{"compound": "Ru(acac)2(CO)2 adsorbed on Ru(10-15) precovered with 4.1 CH3 per nm²", "system": "1.69 nm² cell, acac: acetylacetonate", "method": "rev-vdW-DF2", "d_min(Ru_ads-Ru_surf) [Å]": 2.76, "shortest C-Ru distance (adsorbate C, surface Ru) [Å]": 1.96, "shortest O-Ru distance (adsorbate O, surface Ru) [Å]": 2.10, "length of the longest C-C bond within the adsorbed species [Å]": 1.51, "longest intra-adsorbate Ru-O bond length [Å]": 2.18, "longest intra-adsorbate C-O bond length [Å]": 1.37}